Within r2SCAN+rVV10, VTe₂ (vanadium ditelluride) [R3m] (cell parameters taken from TaTe₂) is found to have a density of states within about 0.2 eV of the Fermi level of 0.269 states/eV per atom, a mean Fermi velocity of 2.075 10⁵ m/s, a spin polarisation near the Fermi level of 76.33 % and a largest spin moment on one atom of 1.356 μB.

Within optPBE-vdW, Ag₂ScSi₂ [I4/mmm] is found to have a density of states within about 0.2 eV of the Fermi level of 0.286 states/eV per atom.